Calculated properties

Task: estimate the PBEsol result for WMoO6 (P21) (+0.75% uniaxial strain along [100]) (remark: doubtful: the cells may differ in a second way, such as a distortion that only some of them made, so their differences needn't come from the stated change).
Answer: hole conductivity effective mass (directional harmonic mean) 1.647 m₀ and strain energy Es 0.174 meV atom⁻¹

Task: estimate the PBE+D3(BJ) result for ordered In0.5Ga0.5Se (P3m1) (ε_biax = -0.75% in the (0001) plane).
Answer: hole conductivity effective mass (directional harmonic mean) 0.200 m₀, strain energy Es 1.022 meV atom⁻¹ and average in-plane stress (σxx + σyy)/2 (tensile > 0) -0.709 GPa

Q: What does PBEsol give for GaAl2BN4 (P3m1)?
A: The hole conductivity effective mass (directional harmonic mean) is 0.750 m₀.

Q: What does PBE give for ScPb2TaO6 (Pmm2) (-1% axial strain in the [001] direction) (remark: doubtful)?
A: The hole conductivity effective mass (directional harmonic mean) is 0.576 m₀.

Q: What does LDA give for alpha-GaPO4 (P3121) (remark: doubtful)?
A: The hole conductivity effective mass (directional harmonic mean) is 3.422 m₀.

Q: What does PBEsol give for BaSrHfZrO6 (R-3m) (+1% axial strain in the [1-100] direction) (remark: doubtful)?
A: The hole conductivity effective mass (directional harmonic mean) is 1.192 m₀.

Q: What does r2SCAN give for tetragonal SrBi2Ta2O9 (pressurized to 2 GPa)?
A: The hole conductivity effective mass (directional harmonic mean) is 1.577 m₀.

Task: estimate the BLYP+D3(BJ) result for ordered Ga0.6Al0.4N (R3m) (ε_biax = -0.75% in the (0001) plane).
Answer: hole conductivity effective mass (directional harmonic mean) 0.589 m₀

Q: What does PBE give for β-quartz SiO2 (-4.5% [1-100] uniaxial strain, lateral dimensions fixed)?
A: The hole conductivity effective mass (directional harmonic mean) is 2.250 m₀.

Task: estimate the TPSS result for CdSnSi2O6 (C2/c) (-2.4% biaxial strain in the (001) plane).
Answer: hole conductivity effective mass (directional harmonic mean) 1.248 m₀

Task: estimate the PBEsol result for Y2ScGaN4 (R-3m).
Answer: hole conductivity effective mass (directional harmonic mean) 0.553 m₀

Q: What does PBEsol give for Al3TaO7 (Cmmm)?
A: The hole conductivity effective mass (directional harmonic mean) is 0.930 m₀.

Q: What does PBE give for Na2HI (P4/mmm) (pressurized to 1 GPa)?
A: The hole conductivity effective mass (directional harmonic mean) is 0.809 m₀.

Task: estimate the PBE result for SrAl6ZrO12 (C2) (-3% (100) biaxial strain, out-of-plane dimension fixed).
Answer: hole conductivity effective mass (directional harmonic mean) 2.293 m₀, strain energy Es 15.89 meV atom⁻¹ and average in-plane stress (σxx + σyy)/2 (tensile > 0) -7.142 GPa

Q: What does LDA give for MoSSe (P-6m2) (-1.5% [11-20] uniaxial strain, lateral dimensions fixed)?
A: The hole conductivity effective mass (directional harmonic mean) is 0.847 m₀, the strain energy Es is 3.007 meV atom⁻¹ and the uniaxial stress (tension positive) is -3.489 GPa.

Task: estimate the PBEsol result for Li2TaNbO6 (R3) (ε_biax = +2.25% in the (11-20) plane).
Answer: hole conductivity effective mass (directional harmonic mean) 1.769 m₀, strain energy Es 7.912 meV atom⁻¹ and average in-plane stress (σxx + σyy)/2 (tensile > 0) 5.524 GPa

Q: What does LDA give for CuTe2Br (P21/c) (on the lattice of CuTe2I)?
A: The hole conductivity effective mass (directional harmonic mean) is 1.477 m₀.

Task: estimate the PBE result for ordered Al0.5In0.5N (Cm) (remark: doubtful).
Answer: hole conductivity effective mass (directional harmonic mean) 0.826 m₀

Task: estimate the GLLB-SC result for a two-dimensional (2D) nanosheet of CuAlTe2 (in-plane uniaxial ε = +6%, ⊥ shortest lattice translation, other dimensions kept constant) (remark: doubtful).
Answer: hole conductivity effective mass (directional harmonic mean) 0.375 m₀

Q: What does PBE+D3 give for InGaO3 (R3c) (+1.5% axial strain in the [0001] direction) (remark: doubtful)?
A: The hole conductivity effective mass (directional harmonic mean) is 1.489 m₀.

Q: What does r2SCAN give for cubic perovskite PbTiO3 (pressurized to 8 GPa)?
A: The hole conductivity effective mass (directional harmonic mean) is 0.431 m₀.

Task: estimate the PBEsol+U result for TaSbO5 (Pm).
Answer: hole conductivity effective mass (directional harmonic mean) 1.991 m₀

Task: estimate the GLLB-SC result for ZrO2 (Pnma) (remark: doubtful).
Answer: hole conductivity effective mass (directional harmonic mean) 1.272 m₀

Q: What does revPBE+D3(BJ) give for TlAsI4 (Cmmm)?
A: The hole conductivity effective mass (directional harmonic mean) is 0.296 m₀.

Task: estimate the PBEsol result for BaSrTi2O6 (Pm) (remark: doubtful).
Answer: hole conductivity effective mass (directional harmonic mean) 1.154 m₀

Task: estimate the PBE result for YGaAl4N6 (Cm) (+3% biaxial strain in the (100) plane).
Answer: hole conductivity effective mass (directional harmonic mean) 1.406 m₀

Q: What does r2SCAN give for Sr2ZrSnO6 (P4/mcc) (remark: doubtful)?
A: The hole conductivity effective mass (directional harmonic mean) is 2.282 m₀.

Task: estimate the PBEsol result for Mg4TiSnO8 (F-43m).
Answer: hole conductivity effective mass (directional harmonic mean) 0.991 m₀, Voigt–Reuss–Hill shear modulus 75.87 GPa, E_VRH 195.9 GPa, single-crystal elastic constant C11 230.1 GPa and single-crystal elastic constant C12 119.2 GPa

Task: estimate the r2SCAN result for YScAlN3 (Cm) (+3% axial strain in the [010] direction).
Answer: hole conductivity effective mass (directional harmonic mean) 0.430 m₀, strain energy Es 8.516 meV atom⁻¹ and uniaxial stress (tension positive) 7.846 GPa

Task: estimate the PBE result for Zn3S2Te (I-4m2) (remark: doubtful).
Answer: hole conductivity effective mass (directional harmonic mean) 0.273 m₀

Q: What does PBEsol give for BaSrCa2Sn2 (Pmn2_1) (under +1.8% shear between [001] and [100]) (remark: doubtful: the gap is so narrow that the bands may be inverted)?
A: The hole conductivity effective mass (directional harmonic mean) is 0.319 m₀.

Task: estimate the PBEsol result for HfZr2TiO8 (C222) (-3% uniaxial strain along [100], other dimensions held) (remark: doubtful).
Answer: hole conductivity effective mass (directional harmonic mean) 2.982 m₀